First-principles data

formula	space group	system	functional	SOC-included sub-direct-gap refractive index at 589 nm	birefringence Δn at 589 nm for a photon energy below the direct gap with spin-orbit coupling included
CaTe2O5	P21/c	gap: HSE06, wavelength: 589, thickness: 500	r²SCAN with spin-orbit coupling, by independent particles and with the shift to HSE06's gap, at 589 nm	1.99	0.130
double perovskite Ba2YBiO6	Fm-3m	gap: HSE06, wavelength: 589, thickness: 500	r²SCAN with spin-orbit coupling, by independent particles and with the shift to HSE06's gap, at 589 nm	2.05	0.000